Calculated properties

## thermal ALD, film: Ti5Si3, starting surface: Ti5Si3(0001), mixed Si/Ti termination, pulse sequence: Ti(CH3)Cl3, Si3H8, doses: 10 Pa for 2 s then 100 Pa for 10 s, with 5 s purges
a mean-field microkinetic model on r2SCAN+rVV10//rev-vdW-DF2 (worse than guessing on published processes) results
remark: this model missed its lab check; growth from the precursor alone may be false; the model has no sink for the precursor's carbon, so any that stays limits growth; saturation is unsure, as dense layers rebuild the surface; no growth of Ti5Si3, with solid SiC favoured; that may be false, as this functional puts deposition too far uphill
net per-cycle Si growth at 300 °C: 0.00 atoms/nm²
net per-cycle Ti growth at 300 °C: 0.00 atoms/nm²
net per-cycle Si growth at 400 °C: 0.00 atoms/nm²
net per-cycle Ti growth at 400 °C: 0.00 atoms/nm²